Calculated properties

At the r2SCAN+rVV10 level, the reaction O-Si(nPr)Cl2* + H2O + H2O → O-Si(nPr)Cl(OH)* + HCl + H2O (co-reactant's ligand exchange; following O-H* + Si(nPr)Cl3 → O-Si(nPr)Cl2* + HCl; the grafted Si is bonded to one O of the surface) on alpha-cristobalite SiO2 (101) surface, single silanol coverage 4.9 /nm² (1.63 nm² supercell) (remark: this method missed its lab check on barriers; a higher saddle may lie on the way; a lower path may exist) shows a surface reaction barrier from the adsorbed reactant, E_act of 0.93 eV, a transition-state energy relative to the separated reactants of -0.34 eV, a reverse activation barrier measured from the adsorbed final state of 0.79 eV and an overall activation energy, largest rise from any state to a later one, with desorption included of 1.02 eV.
According to rev-vdW-DF2//r2SCAN+rVV10, the etch step (*Si)SiCl3 → *SiCl + SiCl2(g) (SiCl2 leaving; once the site has reacted with 2 HCl) on (2×1)-reconstructed Si(100) carrying one Cl on every dimer atom (1.18 nm² supercell) (remark: r2SCAN+rVV10 missed its lab check on barriers; includes the strain of a crowded layer) has a reaction barrier of 1.44 eV and a reverse reaction barrier with the products still adsorbed of 0.74 eV.